## Cu2GeSe2S [Cc], temperature: 300
scattering in proportion to the density of states in r²SCAN with spin-orbit coupling results
Seebeck coefficient without doping at 300 K, with scattering in proportion to the density of states: -181 μV/K